Computed values

compound  symmetry  method  result
lanthanum phosphide La3P2  P-3m1, No. 164  r²SCAN+rVV10  elastic constant (C11) 85.8 GPa; elastic constant (C12) 31.6 GPa; elastic constant (C13) 25.4 GPa; elastic constant (C33) 72.1 GPa; elastic constant (C44) 13.2 GPa; elastic constant (C14) -1.0 GPa
intermetallic ZrNi9Sn2  P4/mmm, No. 123  r²SCAN  elastic constant (C11) 272 GPa; elastic constant (C12) 141 GPa; elastic constant (C13) 146 GPa; elastic constant (C33) 267 GPa; elastic constant (C44) 112 GPa; elastic constant (C66) 106 GPa
intermetallic FeRu5Ga4  P4/mmm, No. 123  r²SCAN  elastic constant (C11) 330 GPa; elastic constant (C12) 178 GPa; elastic constant (C13) 177 GPa; elastic constant (C33) 333 GPa; elastic constant (C44) 132 GPa; elastic constant (C66) 134 GPa
zinc chromium tin oxide ZnCr2SnO6  R3, No. 146  r²SCAN+U  elastic constant (C15) 6.2 GPa